Computed values

pristine (0001) facet of α-phase Al₂O₃, surface Al atom (bonded to H and 3 O; 0.7 Å above the adsorbate-free surface's top heavy atom) beside reacted SiH2I2 (split into SiH (on O), H (on Al) and 2 × I (on Al)), surface concentration Γ = 0.73 nm⁻² | PBEsol ΔSCF on r2SCAN+rVV10 geometries (remark: its lab check passed, but had no case like this; other products may be lower) | core-level Al 2p3/2 binding-energy shift (relative to the substrate's own line): -0.81 eV